Computed values

| Formula | Space group | Case | Functional | Remark | Hf-177 isotropic HFCC [MHz] | Dipolar ¹⁷⁷Hf hyperfine coupling constant T (A∥ = a_iso + 2T) [MHz] |
|---|---|---|---|---|---|---|
| orthorhombic HfO2 (hafnium(IV) oxide) | #29 | nearest-neighbor C_{O}–Si_{Hf} pair, charge -1, spin 1/2, on the O site with 4 Hf at a mean 2.18 Å, about C1 symmetry, nucleus: Hf with 6 O at 2.04 to 2.35 Å and 1 C at 2.33 Å, 2.33 Å from the atom with the most spin | r²SCAN on HSE06 geometries | this charge is never the stable one; the electron may be partly the host's own; the isotropic part lacks core polarization | 71.8 | 10.0 |